Simulation summary

We ran r2SCAN+rVV10 on acetone adsorbed on α-cristobalite SiO2(101) with 2.4 OSiMe3 and 2.4 OH per nm² (molecular adsorbate, areal density 0.61 nm⁻²) (remark: distant slab atoms move, so it may depend on the cell's size; one of several forms of this termination; at best metastable, as a reacted form is lower in r2SCAN+rVV10) and found that its length of the shortest O-H···O H-bond, measured from the surface H atom to the acceptor is 1.72 angstrom, its largest change in C-C bond length on adsorption is -0.018 angstrom and its largest change in C–O bond distance upon adsorption is 0.014 angstrom.

We ran r2SCAN+rVV10 on NH2 adsorbed on a β-Si3N4(0001) surface terminated with 6.0 OH nm⁻² and 6.0 NH nm⁻² (molecular adsorbate, areal density 0.67 nm⁻²) (remark: the surface is metastable, as it has a lower form) and found that its shortest donor-H-to-acceptor distance in O-H···N hydrogen bonds from the surface is 1.74 angstrom and its largest change in N–H bond distance upon adsorption is -0.003 angstrom.

We ran r2SCAN+rVV10 on Cr(CO)6 adsorbed on OH-terminated amorphous HfO2 (6.7 OH nm⁻²) (molecular adsorbate, areal density 0.84 nm⁻²) (remark: one small patch, and a learned potential made the glass) and found that its length of the shortest O-H···O H-bond, measured from the surface H atom to the acceptor is 2.11 angstrom and its largest change in Cr–C bond distance upon adsorption is 0.013 angstrom.

We ran r2SCAN+rVV10 on HCl on NH-covered TiN(111) (θ = 1 ML NH, next-layer N sites) (molecular adsorbate, areal density 1.08 nm⁻²) (remark: an idealized termination; at best metastable, as a reacted form is lower in r2SCAN+rVV10) and found that its minimum H-bond length, adsorbate Cl-H···N (H···acceptor distance) is 2.39 angstrom and its largest change in Cl–H bond distance upon adsorption is 0.031 angstrom.

We ran r2SCAN+rVV10 on HF adsorbed on amorphous Al2O3 with 7.2 OH per nm² (coverage 0.90 per nm², intact) (remark: one small patch, and a learned potential made the glass; the surface is metastable, as it has a lower form; at best metastable, as a reacted form is lower in r2SCAN+rVV10) and found that its minimum H-bond length, adsorbate F-H···O (H···acceptor distance) is 1.33 angstrom and its largest change in F–H bond distance upon adsorption is 0.129 angstrom.

We ran r2SCAN+rVV10 on Ge(100)-(2×1) with one SH and one H on each dimer (SH all on the same side of the row) and adsorbed H2S (molecular adsorbate, areal density 0.78 nm⁻²) and found that its closest H···S hydrogen-bonding contact from adsorbate S-H to the acceptor S is 2.63 angstrom and its largest change in S–H bond distance upon adsorption is 0.007 angstrom.

When HF/OH:4H-SiC(0001), with each top-layer Si bonded to a single OH (molecular adsorbate, areal density 1.02 nm⁻²) is calculated with r2SCAN+rVV10 (remark: an idealized termination), the minimum H-bond length, adsorbate F-H···O (H···acceptor distance) is 1.49 angstrom and the largest change in F–H bond distance upon adsorption is 0.051 angstrom.

When HF on amorphous Si2N2O with 1.7 NH2/nm², 3.4 OH/nm² and 3.4 NH/nm² (molecular adsorbate, areal density 0.85 nm⁻²) is calculated with r2SCAN+rVV10 (remark: one small patch, and a learned potential made the glass; the surface is metastable, as it has a lower form), the minimum H-bond length, adsorbate F-H···N (H···acceptor distance) is 1.41 angstrom and the largest change in F–H bond distance upon adsorption is 0.129 angstrom.

We ran r2SCAN+rVV10 on SiH2(NEt2)2 adsorbed on Si(100)-(2×1), with one OH and one H on each dimer, and every OH on the same side of the row (molecular adsorbate, areal density 0.42 nm⁻²) and found that its shortest donor-H-to-acceptor distance in O-H···N hydrogen bonds from the surface is 1.73 angstrom, its largest change in Si–N bond distance upon adsorption is 0.039 angstrom and its largest change in C–N bond distance upon adsorption is 0.020 angstrom.

We ran r2SCAN+rVV10 on atomic Cl adsorbed on AlN(10-10), with one NH2 on each top Al and one H on each top N (coverage 1.08 per nm²) and found that its shortest donor-H-to-acceptor distance in N-H···Cl hydrogen bonds from the surface is 2.18 angstrom.

We ran r2SCAN+rVV10 on HBr on the OH/H-terminated Si0.5Ge0.5(100) surface (OH on each dimer's Si, H on its Ge, on alternate sides of the row) (molecular adsorbate, areal density 0.82 nm⁻²) (remark: one random arrangement of the alloy) and found that its minimum H-bond length, adsorbate Br-H···O (H···acceptor distance) is 1.63 angstrom and its largest change in Br–H bond distance upon adsorption is 0.059 angstrom.

We ran r2SCAN+rVV10 on SiMe2(NMe2)2 adsorbed on hydroxylated rutile SnO2(110), with 4.7 terminal OH and 4.7 bridging OH per nm² (molecular adsorbate, areal density 0.78 nm⁻²) and found that its shortest donor-H-to-acceptor distance in O-H···N hydrogen bonds from the surface is 1.79 angstrom, its largest change in Si–N bond distance upon adsorption is 0.029 angstrom, its largest change in C–N bond distance upon adsorption is 0.021 angstrom and its largest change in Si–C bond distance upon adsorption is -0.014 angstrom.